compound & symmetry & case & method & result \\
\hline
Pd2Au3In8 & Cmmm & - & PET-OMat-S (machine-learned potential) & E$_{form}$ -0.29 eV per atom \\
PtAu$_{2}$Zn & P4/mmm & neutral missing Au atom, vs. pure elements, 32 atoms/cell & PET-OMat-S (machine-learned potential) & energy of formation 0.70 eV \\
Sc$_{4}$AgZnGa$_{2}$ & R$\bar{3}$m & La dopant on a Sc site (8-fold site), 1 out of 16 & DFT-PBEsol & density of electronic states g(E) within roughly 0.4 eV on either side of the Fermi level 0.756 states/eV per atom \\
Ca$_{2}$Au$_{4}$Ga$_{3}$Sn & P$\bar{4}$m2 & neutral missing Ca atom, supercell of 30 atoms & DFT-r2SCAN & average outward displacement of the defect's nearest neighbors 0.000 Å; maximum host-atom displacement Δr$_{max}$ 0.147 Å \\